Simulation summary

HSE run on diamond cubic Si in Fd-3m, In on Si's site next to interstitial Li (remark: shallow levels aren't counted) finished: only stable charge = 0 e
HSE run on Ge, pair made of substitutional bismuth and substitutional tin (remark: shallow levels aren't counted) finished: only stable charge = 1 e
HSE run on zinc-blende GaAs in F-43m, Mg on Ga's site next to Te on As's site (remark: shallow levels aren't counted) finished: only stable charge = 0 e
HSE run on InP, pair made of a phosphorus-on-indium antisite defect and a sulfur atom occupying a phosphorus lattice site (remark: shallow levels aren't counted) finished: only stable charge = 1 e
HSE run on CuAu-I ordered In0.5Ga0.5As in P-4m2, No. 115, pair made of a zinc atom occupying a gallium lattice site and a hydrogen interstitial defect, an ordered alloy (remark: shallow levels aren't counted) finished: only stable charge = 0 e
HSE run on wurtzite GaN in P63mc, Cd on Ga's site next to interstitial Be (remark: shallow levels aren't counted) finished: only stable charge = 1 e